Simulation summary

PBEsol predicts that Mg$_2$GeO$_4$ (magnesium orthogermanate) [#164] has a total (electronic + ionic) dielectric constant of 8.4.

r2SCAN predicts that Cs$_2$SiF$_6$ (cesium hexafluorosilicate) [#225] (on the lattice of Cs2GeF6) has a total (electronic + ionic) dielectric constant of 5.3.